Simulation summary

When a surface O atom (bonded to H and Si, and to Hf of the adsorbate; level with the adsorbate-free surface's top heavy atom) beside the adsorbed product of the step O-Hf(NEtMe)3* + H2O → O-Hf(NEtMe)2(OH)* + HNEtMe (earlier: Hf(NEtMe)4 binds at O-H and loses NEtMe as HNEtMe) on silanol-terminated SiO2 (α-cristobalite, (101) face) with 4.9 single ≡Si–OH sites per nm² (coverage = 0.61/nm2) is calculated with r2SCAN+rVV10 (remark: the product may have lower forms), the d_O-H is 0.97 angstrom, the d_O-Si is 1.65 angstrom and the surface–adsorbate O–Hf bond length is 2.56 angstrom.